Simulation summary

We ran r2SCAN+rVV10 on the 180° polarization domain wall on the (010) plane of orthorhombic HfO2 (space group No. 29, Pca2_1) (with the tetragonal pattern reversed and the polar layers in register, which is locally Pbca, strained across the polar axis by 0% along a and -1.5% along b) and found that its average bond length of Hf in the domain interior is 2.137 angstrom, its ⟨d(Hf)⟩ at the DW is 2.135 angstrom and its average bond distance around Hf in the transition state of domain-wall migration is 2.125 angstrom.